Calculated properties

a rearranged form of bare β-Si3N4(0001), after adsorbing 12.0 H per nm², 1.50 nm² cell
functional: rev-vdW-DF2//r2SCAN+rVV10
remark: a rebuilt layer, which a real surface needn't reach
change in vacuum level on surface modification, aligned to the potential in the slab interior: -1.41 eV